First-principles data

| Crystal | Space group | System | Method | Result | measured |
|---|---|---|---|---|---|
| perovskite BaZrS₃ | - | (100) in-plane biaxial strain of +2% | r²SCAN | lowest optical phonon at the zone centre (negative if imaginary) 45.52 cm⁻¹ | - |
| GaBP2 | R3m | - | PBEsol | lowest optical phonon at the zone centre (negative if imaginary) 121.1 cm⁻¹ | - |
| CoIr₂Si₆ | P-3m1, #164 | - | MACE-MPA-0 (machine-learned potential) | lowest optical phonon at the zone centre (negative if imaginary) 56.71 cm⁻¹ | - |
| wurtzite AlN | P63mc | -0.8% uniaxial strain along [11-20] | PBEsol | lowest optical phonon at the zone centre (negative if imaginary) 232.9 cm⁻¹; mean electronic relative permittivity 4.558 | unstrained AlN (P63mc): electronic permittivity 4.6 |
| MgSn₃ | P6₃/mmc, #194 | - | PBEsol | lowest optical phonon at the zone centre (negative if imaginary) 28.26 cm⁻¹ | - |
| MoSeTe | R3m, #160 | (0001) in-plane biaxial strain of -1.2% | LDA | lowest optical phonon at the zone centre (negative if imaginary) 141.3 cm⁻¹ | - |
| GaAlAsSb | P3m1, #156 | (0001) in-plane biaxial strain of +0.8% | LDA | lowest optical phonon at the zone centre (negative if imaginary) 50.76 cm⁻¹ | - |
| NbPI | P-6m2, #187 | - | vdW-DF-cx | lowest optical phonon at the zone centre (negative if imaginary) 21.44 cm⁻¹ | - |
| zinc-blende GaN | F-43m, #216 | (110) in-plane biaxial strain of +2.4% | Tersoff (force field) | lowest optical phonon at the zone centre (negative if imaginary) 743.9 cm⁻¹ | - |
| Hf₄CoIr₃Sb₄ | P-43m, #215 | - | PBEsol | lowest optical phonon at the zone centre (negative if imaginary) 91.38 cm⁻¹; birefringence (extraordinary less ordinary index) 0.000 | - |
| rock-salt NbC | Fm-3m, #225 | (001) in-plane biaxial strain of +2.25% | LDA | lowest optical phonon at the zone centre (negative if imaginary) 466.1 cm⁻¹ | - |
| GeSnO₃ | Pm-3m, #221 | - | rSCAN | lowest optical phonon at the zone centre (negative if imaginary) -248.9 cm⁻¹ | - |
| rock-salt ScN | Fm-3m | +3% biaxial strain in the (111) plane, other dimensions held | PBE | lowest optical phonon at the zone centre (negative if imaginary) 216.4 cm⁻¹ | - |
| PbLaAlO4 | I4mm | - | SevenNet-l3i5 (machine-learned potential) | lowest optical phonon at the zone centre (negative if imaginary) 45.89 cm⁻¹ | - |
| BaSrCl4 | P4/mmm | - | LDA | lowest optical phonon at the zone centre (negative if imaginary) 73.56 cm⁻¹ | - |
| Ga | Cmce, #64 | -1% uniaxial deformation along [010] | LDA | lowest optical phonon at the zone centre (negative if imaginary) 60.36 cm⁻¹ | - |